At the r2SCAN level, CaRhIr2B2 (Cmmm) shows a reflectance (450 nm) of 42 %, a reflectance (550 nm) of 47 %, a reflectance (633 nm) of 43 % and a reflectance (650 nm) of 43 %.